orthorhombic intermetallic Y11Zn4Al9 (Cmmm, orthorhombic) was studied in r2SCAN, where its unscreened plasma frequency equals 2.44 eV, its √⟨v_F²⟩ equals 3.22 ×10⁵ m/s, its ρλ equals 29.0 ×10⁻¹⁶ Ω m², its ħω_p,min equals 1.65 eV, its ħω_p (max) equals 3.51 eV and its product of resistivity and electron mean free path along the most favourable axis equals 15.3 ×10⁻¹⁶ Ω m².

Within r2SCAN, tetragonal AcMgTlH (actinium magnesium thallium hydride) (P4/nmm, tetragonal) is found to have an unscreened plasma frequency of 3.73 eV, a √⟨v_F²⟩ of 5.60 ×10⁵ m/s, a ρλ of 20.8 ×10⁻¹⁶ Ω m², a ħω_p,min of 3.06 eV, a ħω_p (max) of 4.02 eV and a product of resistivity and electron mean free path along the most favourable axis of 17.7 ×10⁻¹⁶ Ω m².

Sr2Ru3B5 (C2) was studied in r2SCAN, where its unscreened plasma frequency equals 2.60 eV, its √⟨v_F²⟩ equals 3.78 ×10⁵ m/s, its ρλ equals 28.6 ×10⁻¹⁶ Ω m², its ħω_p,min equals 1.83 eV, its ħω_p (max) equals 3.14 eV and its product of resistivity and electron mean free path along the most favourable axis equals 19.6 ×10⁻¹⁶ Ω m².

Within r2SCAN, orthorhombic intermetallic Sc2PdCuIn4 (Amm2, orthorhombic) is found to have an unscreened plasma frequency of 3.39 eV, a √⟨v_F²⟩ of 5.04 ×10⁵ m/s, a ρλ of 23.1 ×10⁻¹⁶ Ω m², a ħω_p,min of 3.23 eV, a ħω_p (max) of 3.58 eV and a product of resistivity and electron mean free path along the most favourable axis of 19.8 ×10⁻¹⁶ Ω m².

Zr2NiSi (P21/m) was studied in r2SCAN, where its unscreened plasma frequency equals 3.22 eV, its √⟨v_F²⟩ equals 2.98 ×10⁵ m/s, its ρλ equals 15.2 ×10⁻¹⁶ Ω m², its ħω_p,min equals 2.55 eV, its ħω_p (max) equals 3.90 eV and its product of resistivity and electron mean free path along the most favourable axis equals 10.9 ×10⁻¹⁶ Ω m².

orthorhombic intermetallic La5GaBi2 (Pbam, orthorhombic) was studied in r²SCAN+rVV10, where its unscreened plasma frequency equals 1.77 eV, its √⟨v_F²⟩ equals 2.17 ×10⁵ m/s, its ρλ equals 38.1 ×10⁻¹⁶ Ω m², its ħω_p,min equals 1.49 eV, its ħω_p (max) equals 1.96 eV and its product of resistivity and electron mean free path along the most favourable axis equals 32.0 ×10⁻¹⁶ Ω m².

Within r2SCAN, orthorhombic intermetallic Sc2PtCu2 (Immm, orthorhombic) is found to have an unscreened plasma frequency of 4.33 eV, a √⟨v_F²⟩ of 4.73 ×10⁵ m/s, a ρλ of 13.5 ×10⁻¹⁶ Ω m², a ħω_p,min of 3.78 eV, a ħω_p (max) of 4.95 eV and a product of resistivity and electron mean free path along the most favourable axis of 10.2 ×10⁻¹⁶ Ω m².

Within r2SCAN, TiAu4Al (C2/m) is found to have an unscreened plasma frequency of 2.61 eV, a √⟨v_F²⟩ of 4.02 ×10⁵ m/s, a ρλ of 32.6 ×10⁻¹⁶ Ω m², a ħω_p,min of 1.73 eV, a ħω_p (max) of 3.63 eV and a product of resistivity and electron mean free path along the most favourable axis of 19.3 ×10⁻¹⁶ Ω m².

VRh4CuGa2 (P4/mmm) was studied in r2SCAN, where its unscreened plasma frequency equals 2.99 eV, its √⟨v_F²⟩ equals 3.61 ×10⁵ m/s, its ρλ equals 21.5 ×10⁻¹⁶ Ω m², its ħω_p,min equals 2.79 eV, its ħω_p (max) equals 3.35 eV and its product of resistivity and electron mean free path along the most favourable axis equals 17.1 ×10⁻¹⁶ Ω m².

orthorhombic intermetallic CrNiRhPt (Pmmm, orthorhombic) was studied in r2SCAN, where its unscreened plasma frequency equals 5.61 eV, its √⟨v_F²⟩ equals 3.88 ×10⁵ m/s, its ρλ equals 6.85 ×10⁻¹⁶ Ω m², its ħω_p,min equals 5.20 eV, its ħω_p (max) equals 5.84 eV and its product of resistivity and electron mean free path along the most favourable axis equals 6.55 ×10⁻¹⁶ Ω m².

Within r2SCAN, Ba2ZnGe3 (Fmmm) is found to have an unscreened plasma frequency of 3.00 eV, a √⟨v_F²⟩ of 4.46 ×10⁵ m/s, a ρλ of 27.8 ×10⁻¹⁶ Ω m², a ħω_p,min of 1.33 eV, a ħω_p (max) of 3.75 eV and a product of resistivity and electron mean free path along the most favourable axis of 18.7 ×10⁻¹⁶ Ω m².

tetragonal intermetallic Y2Rh5Ga2Bi (P4/mbm, tetragonal) was studied in r2SCAN, where its unscreened plasma frequency equals 3.20 eV, its √⟨v_F²⟩ equals 5.60 ×10⁵ m/s, its ρλ equals 28.4 ×10⁻¹⁶ Ω m², its ħω_p,min equals 1.31 eV, its ħω_p (max) equals 5.21 eV and its product of resistivity and electron mean free path along the most favourable axis equals 10.8 ×10⁻¹⁶ Ω m².